First-principles data

PET-MAD-S 1.6 (machine-learned potential) gives zinc-blende CdS (space group F-43m) (under biaxial strain of -3.6% in the (001) plane, other dimensions fixed) an E_strained − E_unstrained of 27.14 meV/atom and a mean in-plane normal stress in the tension-positive convention of -5.137 GPa.